DFT results

1. LiLaTe2 [R-3m], temperature: 300, mass of: Li, mass: 39.1: Boltzmann equation in r2SCAN, with Li's mass set to 39.1 mean phonon Γ/ω at 300 K (r2SCAN BTE, atomic mass of one species altered) 39.83 %
2. Cu3InTe4 [P-4m2]: DFT-r2SCAN (remark: without scattering by electrons; metallic, and in good metals electrons carry most of the heat; the lattice part leaves out scattering by electrons, so may be too high) κ$_{ph}$,a (300 K, r2SCAN BTE) 7.83 W/m·K, lattice contribution to the thermal conductivity along b at 300 K (Boltzmann transport, r2SCAN meta-GGA) 7.83 W/m·K, κ$_{ph}$ ∥ c (300 K, BTE, r2SCAN) 5.25 W/m·K, isotopically pure average lattice thermal conductivity at 300 K (r2SCAN, BTE) 7.07 W/m·K, largest principal value of the r2SCAN BTE lattice thermal conductivity tensor at 300 K 7.83 W/m·K
3. CaBi2Se4 [R-3m]: r2SCAN+rVV10 largest principal value of the r2SCAN BTE lattice thermal conductivity tensor at 300 K 3.16 W/m·K
4. monoclinic Mg$_2$Ge$_2$AsP$_3$ [C2, No. 5], (30$\bar{1}$) face: DFT-r2SCAN ionisation energy 5.39 eV
5. triclinic BaSc$_2$(SO$_3$)$_4$ [P$\bar{1}$, No. 2]: r2SCANh (remark: without LO-TO splitting) highest optical phonon frequency at Γ 1082 cm-1
6. hexagonal CaZnOS [P6$_3$mc, No. 186]: DFT-HSE06 formation enthalpy -1.98 eV per atom
7. monoclinic CdZn$_2$O$_3$ [Cc, No. 9]: DFT-r2SCAN κ$_{ph}$,a (300 K, r2SCAN BTE) 10.92 W/m·K, lattice contribution to the thermal conductivity along b at 300 K (Boltzmann transport, r2SCAN meta-GGA) 9.23 W/m·K, κ$_{ph}$ ∥ c (300 K, BTE, r2SCAN) 10.59 W/m·K, phonon MFP at 50% of cumulative κ$_L$ at 300 K from the Boltzmann transport equation with r2SCAN 59.1 nm, isotopically pure average lattice thermal conductivity at 300 K (r2SCAN, BTE) 10.59 W/m·K, relative weight of four-phonon processes in the scattering of heat-conducting phonons at 300 K (r2SCAN Boltzmann transport) 11.3 %
8. monoclinic Ag$_2$ZnSiO$_4$ [Pc, No. 7]: r2SCAN+rVV10 mass density 6.06 g/cm^3, ΔE vs. competing phases 10 meV per atom, cohesive energy of the solid 4.66 eV per atom
9. CuAu-ordered InAlAs$_2$: Meep, on r2SCAN+rVV10 with the gap of HSE06 WGP ER (λ = 365 nm) 25.3 dB, wire-grid polarizer transmittance at 365 nm 66 %
10. monoclinic Tb$_3$GaTe$_2$ [C2/m, No. 12], temperature: 300: DFT-HSE06 4-phonon scattering normalised by total scattering for heat-transporting modes at 300 K (phonon Boltzmann equation, HSE06 hybrid DFT) 9.8 %, phonon MFP at 50% of cumulative κ$_L$ at 300 K from the HSE06 Boltzmann transport equation 32.2 nm
11. defect chalcopyrite HgIn$_2$Te$_4$ [I$\bar{4}$, No. 82]: r2SCAN+rVV10 compression modulus 29 GPa [observed: HgIn2Te4 (defect stannite, I-42m): bulk modulus = 29.9 GPa (single crystal, ultrasonic pulse superposition)]
12. La3GaO [Pm-3m]: r2SCAN+rVV10 formation enthalpy -1.55 eV per atom
13. NaHf3N4 [P63/mmc]: DFT-r2SCAN transport spin polarisation P$_t$ (negative for minority spin) 0.00 %, minimum plasma energy ħω_p over all directions 0.75 eV, highest Drude plasma frequency along any direction 4.07 eV, ρλ figure of merit 26.1 10⁻¹⁶ Ω m², resistivity–mean free path product along the most favorable axis 17.7 10⁻¹⁶ Ω m², ρλ along the worst axis 520.1 10⁻¹⁶ Ω m²
14. orthorhombic K$_2$PdAs$_2$ [Cmcm, No. 63]: r2SCAN+rVV10 compression modulus 26 GPa
15. orthorhombic NbCuSi [Pnma, No. 62], (101) face: DFT-r2SCAN work function 4.81 eV
16. kesterite Cu$_2$ZnSiS$_4$ [I$\bar{4}$, No. 82]: DFT-HSE06 calculated E$_g$ (direct) 3.04 eV [observed: Cu2ZnSiS4 (wurtz-stannite, Pmn21): smallest direct gap = 3.32 eV (300 K)]